Calculated properties

defect complex of a threefold-coordinated vacancy and an adjacent tantalum impurity in HfO2 at Δμ(O) = −1 eV was studied in VASP (PBEsol, Makov-Payne) (remark: Fermi level 2 eV below the conduction edge), where its formation energy E_f equals 4.79 eV.